r²SCAN gives a thin film exposing the (100) face of NiSiSe (≈8 Å thick, Se → Te substitution at the outermost Se sites) an ionisation energy of 4.63 eV.
MS1 predicts that a SrSn2Se3(1 1 0) slab (Pmc21) (11.3 Å thick film) has an ionisation energy of 4.14 eV.
TASK predicts that an In2AsBi(1 1 0) slab (I-42d) (6.9 Å thick film) has an ionisation energy of 4.52 eV.
DFT-LDA gives a CdCN2(1 1 0) slab (I-42d) (10.3 Å thick film) an ionisation energy of 6.28 eV.
vdW-DF2 predicts that a GaAl2PSb2(1 0 0) slab (Imm2) (8.4 Å thick film) has an ionisation energy of 5.14 eV.
r²SCAN gives a BaPdS2(1 1 0) slab (Cmcm) (17.0 Å thick film) an ionisation energy of 3.45 eV.
HSE gives a PbCdSnTe3(1 0 0) slab (Imm2) (8.8 Å thick film) an ionisation energy of 4.76 eV.
r²SCAN gives a Cd5SSe4(1 0 0) slab (I-4m2) (8.5 Å thick film) an ionisation energy of 6.02 eV.